Simulation summary

- Mn2InTaO6 (space group R3), neutral Ta-on-In antisite, 40-atom cell: vdW-DF2 (remark: doubtful: the moment doesn't fit the electron count, so bands are partly filled on this k-mesh) net spin moment of the cell 1.552 μB, largest spin moment on one atom 4.458 μB
- NaAsS₂ (space group C2/c, #15): PBEsol electron effective mass 0.34 m_e
- CdS (space group R3m, #160), sulfur-site selenium (Se_S) (site 3 of 3), 1 in 12: HSE06 theoretical widest gap near the Fermi level 2.081 eV, theoretical gap between filled and empty levels 2.081 eV [experiment: undoped CdS (wurtzite, zincblende): band gap = 2.42 eV (300 K, direct)]
- Sr2MgAu4Ge3 (space group C222), Sn substituting for Ge (4-fold site), 1 in 9: MS-B86bl (remark: doubtful: it includes the strain energy of another functional's geometry) substitution energy -0.35 eV
- Y2ZrN3 (space group I4/mmm): r2SCAN lattice constant a 3.385 Å, lattice constant c 14.30 Å
- Zn2V3O8 (space group C2/m), neutral V-on-Zn antisite, 26-atom cell: rMS-RPBEl net spin moment of the cell 8.999 μB, largest spin moment on one atom 1.387 μB
- GeSeTe (space group P2₁/m, #11), sheet, 1 layer: rVV10 formation energy 0.06 eV/atom
- Ca₃Pd₂Ga₃Ge (space group P-62m, #189): PBEsol (remark: without LO-TO splitting) highest zone-center phonon 222 cm-1